Simulation summary

According to HSE, neutral aluminum on the gallium site (Al_Ga) (site 1 of 2) in trigonal Al2GaInN4 (space group P3m1) (48-atom supercell, elemental reference states) (remark: doubtful: it includes the strain energy of another functional's geometry) has a formation energy of -1.82 eV.

According to r²SCAN, a neutral Ge-on-Sn antisite (next to 3 Ge and 1 Sn) in SnSiGe2 (space group Pm) (32-atom cell, from the pure elements) has a formation energy of -0.12 eV.

At the HSE level, neutral copper on the titanium site (Cu_Ti) in rhombohedral CrTi3Cu2S8 (space group R-3m) (28-atom supercell, elemental reference states) (remark: not the ground state; doubtful: it includes the strain energy of another functional's geometry) shows a formation energy of 4.27 eV.

According to PET-OMat-S (machine-learned potential), a neutral missing indium atom (v_In) (site 5 of 5) in tetragonal In12ScSr3 (space group P4/mmm) (32-atom supercell, elemental reference states) has a formation energy of 0.93 eV.

According to AM05, a neutral missing nickel atom (v_Ni) in tetragonal GaNi2Ti2 (space group P4/mbm) (30-atom supercell, elemental reference states) (remark: doubtful: it includes the strain energy of another functional's geometry) has a formation energy of 1.20 eV.

At the PET-OMat-S (machine-learned potential) level, a neutral missing iridium atom (v_Ir) (site 1 of 4) in tetragonal Ir9ZrSc2 (space group P4/mmm) (24-atom supercell, elemental reference states) shows a formation energy of 2.20 eV.

At the optB88-vdW level, a neutral missing platinum atom (v_Pt) (site 1 of 2) in trigonal Pt2SnTiS8 (space group P3m1) (36-atom supercell, elemental reference states) (remark: doubtful: it includes the strain energy of another functional's geometry) shows a formation energy of 4.33 eV.

At the PET-OMat-S (machine-learned potential) level, a neutral missing antimony atom (v_Sb) in orthorhombic La5Ge2Sb (space group Fmmm) (32-atom supercell, elemental reference states) shows a formation energy of 3.61 eV.

At the r²SCAN level, a neutral Ga-on-As antisite (next to 4 Ga) in Ga5AlAs2Sb4 (space group Cm) (36-atom cell, from the pure elements) shows a formation energy of 1.59 eV.

At the r²SCAN level, a neutral missing lead atom (v_Pb) in triclinic SnPb2MgSe4 (space group P-1) (32-atom supercell, elemental reference states) shows a formation energy of 1.43 eV.

At the SevenNet-l3i5 (machine-learned potential) level, the neutral fluorine self-interstitial (F_i) in triclinic H2PbAlO2F3 (space group P-1) (36-atom supercell, elemental reference states) shows a formation energy of -1.11 eV.

According to GGA-PBEsol, a neutral missing rhodium atom (v_Rh) in cubic SnPdRhHf (space group F-43m) (32-atom supercell, elemental reference states) has a formation energy of 1.45 eV.

At the PET-OMat-S (machine-learned potential) level, a neutral hydrogen interstitial defect (H_i) in tetragonal Ir4LaB4 (space group P42/n) (36-atom supercell, elemental reference states) shows a formation energy of 0.75 eV.

According to GGA-PBEsol, a neutral missing rhodium atom (v_Rh) in tetragonal Rh4TiMg3 (space group P4/mmm) (32-atom supercell, elemental reference states) has a formation energy of 1.78 eV.

According to GGA-PBEsol, a neutral Ga vacancy (site 4 of 6) in InGa6As7 (space group R3m) (42-atom cell, from the pure elements) (remark: doubtful: it relaxed to a cell whose proportions differ from the given one's by over 8%) has a formation energy of 3.18 eV.

At the MACE-MPA-0 (machine-learned potential) level, a neutral missing arsenic atom (v_As) (site 1 of 4) in rhombohedral Al3In5As4Sb4 (space group R3m) (48-atom supercell, elemental reference states) shows a formation energy of 2.67 eV.

According to GGA-PBEsol, neutral yttrium on the lithium site (Y_Li) (site 1 of 2) in monoclinic YLaLi2Te4 (space group P2/m) (32-atom supercell, elemental reference states) has a formation energy of -0.71 eV.

According to BEEF-vdW, a neutral missing copper atom (v_Cu) in tetragonal SnCu2MgTe4 (space group P-42m) (32-atom supercell, elemental reference states) (remark: doubtful: it includes the strain energy of another functional's geometry) has a formation energy of 0.39 eV.

According to SevenNet-l3i5 (machine-learned potential), a neutral missing copper atom (v_Cu) in rhombohedral CuNiCo4 (space group R3) (24-atom supercell, elemental reference states) has a formation energy of 1.00 eV.

According to SOGGA, a neutral As-on-Ni antisite in SrNi4SbAs2 (space group P4/mmm) (32-atom cell, from the pure elements) (remark: doubtful: it includes the strain energy of another functional's geometry) has a formation energy of 0.54 eV.

At the GGA-PBEsol level, a neutral Au-on-Al antisite (site 1 of 4) in CaAu4Al8Si (space group P4mm) (28-atom cell, from the pure elements) shows a formation energy of -0.22 eV.

At the HSE level, a neutral oxygen interstitial defect (O_i) in hexagonal lanthanum tribromide (space group P63/m) (supercell size: 24 atoms, chemical potential limit: Br-rich) (remark: doubtful: it includes the strain energy of another functional's geometry) shows a formation energy of 0.36 eV.

At the OFR2 level, the neutral palladium self-interstitial (Pd_i) in rhombohedral Sn6AuPd8 (space group R-3) (30-atom supercell, elemental reference states) (remark: doubtful: it includes the strain energy of another functional's geometry) shows a formation energy of -0.74 eV.

According to GGA-PBEsol, a neutral In interstitial in In3Ga3AlSb7 (space group Cm) (42-atom cell, from the pure elements) (remark: doubtful) has a formation energy of 1.31 eV.

According to HSE, a neutral Te-on-Cd antisite (site 3 of 5) in Cd5STe4 (space group Cm) (30-atom cell, from the pure elements) (remark: doubtful: it includes the strain energy of another functional's geometry) has a formation energy of 2.66 eV.

At the HSE level, neutral gallium on the antimony site (Ga_Sb) in tetragonal Ga2Ni5Sb (space group I4/mmm) (32-atom supercell, elemental reference states) (remark: doubtful: it includes the strain energy of another functional's geometry) shows a formation energy of -0.24 eV.

At the GGA-PBEsol level, the neutral copper self-interstitial (Cu_i) in monoclinic SnCuScS3 (space group P21/m) (36-atom supercell, elemental reference states) shows a formation energy of 0.82 eV.

According to MACE-MPA-0 (machine-learned potential), a neutral Sr-on-Ga antisite in Sr3GaO (space group Pm-3m) (40-atom cell, from the pure elements) has a formation energy of 2.52 eV.

According to HSE, a neutral Sc interstitial in Sc5Sb4Se (space group Immm) (30-atom cell, from the pure elements) (remark: doubtful: it includes the strain energy of another functional's geometry) has a formation energy of 3.18 eV.

According to r²SCAN, a neutral missing carbon atom (v_C) (site 2 of 3) in monoclinic Zr6C5O (space group C2/m) (36-atom supercell, elemental reference states) has a formation energy of 1.90 eV.

At the HSE level, a neutral missing zinc atom (v_Zn) in monoclinic ZnCdMg4O6 (space group C2/m) (48-atom supercell, elemental reference states) (remark: doubtful: it includes the strain energy of another functional's geometry) shows a formation energy of 6.30 eV.

At the GGA-PBEsol level, a neutral missing gadolinium atom (v_Gd) (site 4 of 4) in rhombohedral Gd4Sr3O9 (space group R3) (32-atom supercell, elemental reference states) shows a formation energy of 11.12 eV.